First-principles data

PdS$_6$Ti$_2$ in P-1, No. 2 | r2SCAN + spin-orbit coupling | spin splitting ΔE$_{VB}$ 0.00 meV | valence-band spin-splitting strength α$_v$ 0.00 eV Å | spin splitting of the conduction band 0.00 meV | conduction-band spin-splitting constant α 0.00 eV Å
Ag$_3$FO in P2$_1$/c, No. 14 | r2SCAN + spin-orbit coupling | spin splitting ΔE$_{VB}$ 0.00 meV | valence-band spin-splitting strength α$_v$ 0.00 eV Å | spin splitting of the conduction band 0.00 meV | conduction-band spin-splitting constant α 0.00 eV Å
Ag$_2$O$_6$TeZr in Fm-3m, No. 225 | r2SCAN + spin-orbit coupling | spin splitting ΔE$_{VB}$ 0.00 meV | valence-band spin-splitting strength α$_v$ 0.00 eV Å | spin splitting of the conduction band 0.00 meV | conduction-band spin-splitting constant α 0.00 eV Å
Na$_4$PbSe$_6$Si$_2$ in C2, No. 5 | r2SCAN + spin-orbit coupling | spin splitting ΔE$_{VB}$ 32 meV | spin splitting of the conduction band 500 meV
Sr3Sn2O7 in I4/mmm | r2SCAN + spin-orbit coupling | spin splitting ΔE$_{VB}$ 0.00 meV | valence-band spin-splitting strength α$_v$ 0.00 eV Å | spin splitting of the conduction band 0.00 meV | conduction-band spin-splitting constant α 0.00 eV Å
Ag$_2$BaF$_2$S$_2$Sr in P4mm, No. 99 | r2SCAN + spin-orbit coupling | spin splitting ΔE$_{VB}$ 0.00 meV | spin splitting of the conduction band 0.00 meV
Ba$_4$CO$_9$Tl$_2$ in Cm, No. 8 | r2SCAN + spin-orbit coupling | spin splitting ΔE$_{VB}$ 7 meV | valence-band spin-splitting strength α$_v$ 0.10 eV Å | spin splitting of the conduction band 0.00 meV
AtFr$_3$O$_6$Rb$_2$ in C2/m, No. 12 | r2SCAN + spin-orbit coupling | spin splitting ΔE$_{VB}$ 0.00 meV | valence-band spin-splitting strength α$_v$ 0.00 eV Å | spin splitting of the conduction band 0.00 meV | conduction-band spin-splitting constant α 0.00 eV Å
CaFKNb$_2$O$_6$ in Imma, No. 74 | r2SCAN + spin-orbit coupling | spin splitting ΔE$_{VB}$ 0.00 meV | valence-band spin-splitting strength α$_v$ 0.00 eV Å | spin splitting of the conduction band 0.00 meV | conduction-band spin-splitting constant α 0.00 eV Å
AgKS$_2$Zn in Cmme, No. 67 | r2SCAN + spin-orbit coupling | spin splitting ΔE$_{VB}$ 0.00 meV | valence-band spin-splitting strength α$_v$ 0.00 eV Å | spin splitting of the conduction band 0.00 meV | conduction-band spin-splitting constant α 0.00 eV Å
Br$_6$SrTh in Pmma, No. 51 | r2SCAN + spin-orbit coupling | spin splitting ΔE$_{VB}$ 0.00 meV | valence-band spin-splitting strength α$_v$ 0.00 eV Å | spin splitting of the conduction band 0.00 meV | conduction-band spin-splitting constant α 0.00 eV Å
Ca$_2$PbS$_4$Sn in P2/m, No. 10 | r2SCAN + spin-orbit coupling | spin splitting ΔE$_{VB}$ 0.00 meV | valence-band spin-splitting strength α$_v$ 0.00 eV Å | spin splitting of the conduction band 0.00 meV | conduction-band spin-splitting constant α 0.00 eV Å
GeLu$_2$O$_5$ in C2/c, No. 15 | r2SCAN + spin-orbit coupling | spin splitting ΔE$_{VB}$ 0.00 meV | valence-band spin-splitting strength α$_v$ 0.00 eV Å | spin splitting of the conduction band 0.00 meV | conduction-band spin-splitting constant α 0.00 eV Å
AsFHfO$_4$ in C2/m, No. 12 | r2SCAN + spin-orbit coupling | spin splitting ΔE$_{VB}$ 0.00 meV | valence-band spin-splitting strength α$_v$ 0.00 eV Å | spin splitting of the conduction band 0.00 meV | conduction-band spin-splitting constant α 0.00 eV Å
Ba2AgO2Br in R-3m | r2SCAN + spin-orbit coupling | spin splitting ΔE$_{VB}$ 0.00 meV | valence-band spin-splitting strength α$_v$ 0.00 eV Å | spin splitting of the conduction band 0.00 meV | conduction-band spin-splitting constant α 0.00 eV Å
In$_2$O$_8$Si$_2$Sr in P2$_1$/c, No. 14 | r2SCAN + spin-orbit coupling | spin splitting ΔE$_{VB}$ 0.00 meV | valence-band spin-splitting strength α$_v$ 0.00 eV Å | spin splitting of the conduction band 0.00 meV | conduction-band spin-splitting constant α 0.00 eV Å
C$_6$H$_7$K$_2$NO$_9$S in P-1, No. 2 | r2SCAN + spin-orbit coupling | spin splitting ΔE$_{VB}$ 0.00 meV | valence-band spin-splitting strength α$_v$ 0.00 eV Å | spin splitting of the conduction band 0.00 meV | conduction-band spin-splitting constant α 0.00 eV Å
C$_{28}$H$_{16}$Cd$_2$N$_4$O$_8$ in P-1, No. 2 | r2SCAN + spin-orbit coupling | spin splitting ΔE$_{VB}$ 0.00 meV | valence-band spin-splitting strength α$_v$ 0.00 eV Å | spin splitting of the conduction band 0.00 meV | conduction-band spin-splitting constant α 0.00 eV Å
SO2F2 in P41212 | r2SCAN + spin-orbit coupling | spin splitting ΔE$_{VB}$ 7 meV | valence-band spin-splitting strength α$_v$ 0.07 eV Å | spin splitting of the conduction band 0.00 meV
B$_2$CaO$_6$Pd in R-3, No. 148 | r2SCAN + spin-orbit coupling | spin splitting ΔE$_{VB}$ 0.00 meV | valence-band spin-splitting strength α$_v$ 0.00 eV Å | spin splitting of the conduction band 0.00 meV | conduction-band spin-splitting constant α 0.00 eV Å
Al$_{11}$NaO$_{17}$ in R3m, No. 160 | r2SCAN + spin-orbit coupling | spin splitting ΔE$_{VB}$ 0.00 meV | spin splitting of the conduction band 0.00 meV
ordered Ba$_{0.75}$Ca$_{0.25}$Se in Cmmm, No. 65 | r2SCAN + spin-orbit coupling | spin splitting ΔE$_{VB}$ 0.00 meV | valence-band spin-splitting strength α$_v$ 0.00 eV Å | spin splitting of the conduction band 0.00 meV | conduction-band spin-splitting constant α 0.00 eV Å
TlAlTe2 in C2/m | r2SCAN + spin-orbit coupling | spin splitting ΔE$_{VB}$ 0.00 meV | valence-band spin-splitting strength α$_v$ 0.00 eV Å | spin splitting of the conduction band 0.00 meV | conduction-band spin-splitting constant α 0.00 eV Å
HfK$_2$S$_3$ in Cmcm, No. 63 | r2SCAN + spin-orbit coupling | spin splitting ΔE$_{VB}$ 0.00 meV | valence-band spin-splitting strength α$_v$ 0.00 eV Å | spin splitting of the conduction band 0.00 meV | conduction-band spin-splitting constant α 0.00 eV Å